First-principles data

Compound	Symmetry	Case	Theory	Remark	Result	lab value
α-SnO	P4/nmm	sheet, 2 layers	rev-vdW-DF2	-	energy of cleavage 0.42 J/m²	-
trigonal Ga₂AlBi₃	No. 156	neutral Bi_Ga (site 2 of 2), 24-atom cell, from the pure elements	DFT (PBEsol)	doubtful: it includes the strain energy of another functional's geometry	E_form 0.66 eV	-
C54 TiGe₂(010) slab	No. 70	8.7 Å film	PBE+rVV10L	-	workfunction 4.47 eV	-
HfSTe	-	neutral Vac_Te in a sheet, under +2% of biaxial strain in its plane, 36-atom cell	DFT (PBE)	-	geometric thickness (center to center of the outermost atoms) 3.340 angstrom; average nearest-neighbor outward relaxation at the defect site 0.355 angstrom; largest host-atom relaxation distance 0.367 angstrom	-
GaSe	-	neutral Vac_Ga (site 1 of 3) in a sheet, 36-atom cell	DFT (PBEsol)	-	computed maximum gap around the Fermi energy 1.332 eV; computed HOMO-LUMO gap 0.000 eV	-
orthorhombic Ti₃IrSi₄	No. 26	neutral Vac_Ti (site 3 of 3), 32-atom cell	DFT (PBE)	-	near-Fermi-level density of states (DOS, window half-width ≈ 0.4 eV) 0.567 states/eV per atom	-
orthorhombic HfTiCSi(100) slab	No. 31	4.6 Å film	DFT (PBEsol)	-	computed energy gap 0.00 eV	-
monoclinic Ga₇P₆As	No. 8	Ge_Ga (site 2 of 4), 1 in 14	PBE+D3	doubtful: it includes the strain energy of another functional's geometry	substitution energy 1.53 eV	-
tetragonal ZrO₂(100) slab	-	3.6 Å film	optB88-vdW	-	E_vac − E_VBM 6.61 eV	-
SrCd	Pm-3m	-	DFT (PBEsol)	-	lattice parameter a 3.978 angstrom	a = 4.003 Å (cubic)
tetragonal Sc₂BiO₄Br(101) slab	No. 123	3.6 Å film	MACE-MPA-0 (machine-learned potential)	-	surface energy γ 0.47 J/m²	-
GeTe	-	Sb substituting for Ge in a sheet, 5.56% Sb	DFT (PBE)	-	workfunction 3.52 eV	-
rhombohedral ScGaAlInO₆	No. 146	Pb_Sc, 1 in 4	MACE-MPA-0 (machine-learned potential)	-	substitution energy 7.06 eV	-
Zn2SeTe	P3m1	(11-20) surface, 4.1 Å film	RPBE	-	surface energy γ 0.16 J/m²	-
monoclinic Li₂CrO₃(010) slab	No. 9	12.7 Å film	DFT (PBE)	-	mean nearest-neighbor separation 1.858 angstrom; film thickness (nucleus to nucleus) 13.36 angstrom; minimum nearest-neighbour distance 1.609 angstrom	-
trigonal InAlN₂	No. 156	neutral Vac_In, 36-atom cell, from the pure elements	MACE-MPA-0 (machine-learned potential)	-	E_form 4.93 eV	-
rutile (TiO₂)	-	-	DFT (LDA)	doubtful: it includes the strain energy of another functional's geometry	formation energy per atom -3.36 eV per atom	formation enthalpy = -932 kJ/mol (rutile, 298 K)
cubic CaRh₂O₄	No. 227	F_O, 12.5% F	TASK	-	computed maximum gap around the Fermi energy 1.010 eV; computed HOMO-LUMO gap 1.010 eV	-
trigonal HfMoCN(112̄0) slab	No. 156	5.9 Å film	DFT (r2SCAN)	-	workfunction 3.97 eV	-
rhombohedral AgAl(112̄0) slab	No. 166	7.4 Å film	PET-OMat-S (machine-learned potential)	-	surface energy γ 0.82 J/m²	-
tetradymite-type Sb₂SeTe₂	No. 166	under -0.8% of biaxial strain in the (0001) plane (on the ordered crystal's own axes)	PBE+D3(BJ)	-	computed HOMO-LUMO gap 0.066 eV	-
trigonal HgSnNP(112̄0) slab	No. 156	7.9 Å film	DFT (PBEsol)	-	EA 4.33 eV	-
orthorhombic MgZnO₂(100) slab	No. 31	5.0 Å film	DFT (PBE)	-	surface energy γ 1.14 J/m²	-
rutile VO₂(100) slab	-	11.5 Å film	DFT (PBE)	-	workfunction 5.77 eV	VO2 (P21/c): work function = 4.81 eV
Mg2Hg2Se2TeS	Pm	-	PET-OMat-S (machine-learned potential)	-	average volume per atom 29.3 A^3/atom	-
3C-SiC(110) slab	No. 216	4.6 Å film, hydrogen-capped	DFT (r2SCAN)	-	computed energy gap 3.08 eV	bulk SiC (3C, F-43m): band gap = 2.4 eV (indirect, low temperature)
MgCdZn2O4	I-42m	-	WC	-	polycrystalline longitudinal elastic wave velocity vl 5.689 km/s; transverse wave speed cT in a polycrystalline solid 2.401 km/s; Debye temperature derived from elastic moduli 344.5 K	-
monoclinic TiTa₂Nb₂N₅(100) slab	No. 12	3.5 Å film	DFT (PBE)	doubtful: it includes the strain energy of another functional's geometry	surface energy γ 1.67 J/m²	-
monoclinic KNa₃Ag₈S₆	No. 8	-	rSCAN	doubtful: it includes the strain energy of another functional's geometry	excess enthalpy over a mechanical mixture of C2/m K₂Ag₄S₃ and C2/m Na₂Ag₄S₃ 4.51 meV atom⁻¹	-
trigonal InGa₃TeSe₃	No. 156	neutral Te_In, under -0.75% of biaxial strain in the (0001) plane (on the ordered crystal's own axes), 32-atom cell, from the pure elements	DFT (PBE)	doubtful: it includes the strain energy of another functional's geometry	E_form 2.22 eV	-
tetragonal MgHg₄Te₅(100) slab	No. 119	6.9 Å film	DFT (PBE)	-	E_vac − E_VBM 4.91 eV	-
rhombohedral Zr₃CN	No. 161	P_N, 1 in 6	DFT (r2SCAN)	-	near-Fermi-level density of states (DOS, window half-width ≈ 0.4 eV) 0.582 states/eV per atom	-